Simulation summary

When the aqueous reaction CH3C(O)OOH + SiHF(GeH3)2 → CH3COOH + SiF(OH)(GeH3)2 (undissociated molecules at 1 mol/L in pure water, no explicit solvent) is calculated with LC-ωPBE-D3(BJ)/SMD//B3LYP-D4 (remark: checked against only a few measurements), the Gibbs energy of reaction at 25 °C is -439.1 kJ/mol.